First-principles data

[DFT (r2SCAN)] amorphous oxide of In and Zn in the atomic ratio 1:5, O atom (neighbours Zn at 1.95 Å (which has 4 O), Zn at 1.96 Å (5 O), Zn at 1.99 Å (4 O), In at 2.15 Å (4 O); 3.33 Å from the defect) at an O vacancy holding one H (charge 0; as H on metal; the missing O was bonded to 2 In and 1 Zn; nearest metals Zn at 2.0 Å, In at 2.1 Å, In at 2.6 Å, Zn at 2.8 Å and Zn at 3.0 Å) (remark: not checked against measurements; a learned potential made the glass; it may ionize in a larger cell; this form is never the stable one in HSE06): Fermi contact coupling A_iso of ¹⁷O = -26.7 MHz, smallest-magnitude principal value of the ¹⁷O hyperfine tensor = -19.6 MHz, intermediate-magnitude principal value of the ¹⁷O hyperfine tensor = -19.8 MHz, ¹⁷O HFC tensor principal value of greatest magnitude = -40.8 MHz
[DFT (r2SCAN)] amorphous oxide of In and Zn in the atomic ratio 2:1, O atom (neighbours Zn at 2.00 Å (which has 4 O), In at 2.08 Å (3 O), In at 2.10 Å (4 O); 3.73 Å from the defect) at an O vacancy holding one H (charge 0; as H on metal; the missing O was bonded to 2 In and 2 Zn; nearest metals Zn at 1.8 Å, Zn at 2.1 Å, In at 2.5 Å, In at 2.8 Å and In at 3.1 Å) (remark: not checked against measurements; a learned potential made the glass; it may ionize in a larger cell; this form is never the stable one in HSE06): Fermi contact coupling A_iso of ¹⁷O = -72.0 MHz, smallest-magnitude principal value of the ¹⁷O hyperfine tensor = -57.0 MHz, intermediate-magnitude principal value of the ¹⁷O hyperfine tensor = -57.0 MHz, ¹⁷O HFC tensor principal value of greatest magnitude = -102 MHz
[DFT (r2SCAN)] amorphous InGaZnO4, O atom (neighbours Ga at 1.85 Å (which has 4 O), Ga at 1.85 Å (3 O), In at 2.14 Å (6 O); 2.84 Å from the defect) at an O vacancy holding one H (charge 0; as H on metal; the missing O was bonded to 1 In, 1 Ga and 2 Zn; nearest metals Ga at 2.0 Å, Zn at 2.2 Å, In at 2.3 Å, Zn at 2.4 Å and In at 3.5 Å) (remark: not checked against measurements; a learned potential made the glass; it may ionize in a larger cell; this form is never the stable one in HSE06): Fermi contact coupling A_iso of ¹⁷O = -57.1 MHz, smallest-magnitude principal value of the ¹⁷O hyperfine tensor = -49.2 MHz, intermediate-magnitude principal value of the ¹⁷O hyperfine tensor = -49.4 MHz, ¹⁷O HFC tensor principal value of greatest magnitude = -72.6 MHz
[DFT (r2SCAN)] amorphous Ga-Zn oxide (Ga:Zn = 5:1), O atom (neighbours Ga at 1.86 Å (which has 4 O), Ga at 1.90 Å (3 O), Ga at 1.92 Å (5 O); 3.07 Å from the defect) at an O vacancy holding one H (charge 0; as H on metal; the missing O was bonded to 3 Ga and 1 Zn; nearest metals Ga at 1.6 Å, Ga at 1.9 Å, Ga at 2.0 Å, Zn at 2.6 Å and Ga at 3.5 Å) (remark: not checked against measurements; a learned potential made the glass; this form is never the stable one in HSE06): Fermi contact coupling A_iso of ¹⁷O = -61.3 MHz, smallest-magnitude principal value of the ¹⁷O hyperfine tensor = -46.3 MHz, intermediate-magnitude principal value of the ¹⁷O hyperfine tensor = -46.8 MHz, ¹⁷O HFC tensor principal value of greatest magnitude = -90.9 MHz